DFT results

Crystal & Symmetry & Case & Theory & Density of states within about 0.4 eV of the Fermi level [states/eV per atom] \\
\hline
intermetallic Hf$_6$PtIn$_2$ & P-62m & neutral antisite Hf on the In sublattice, 27-atom cell & MS0 & 0.880 \\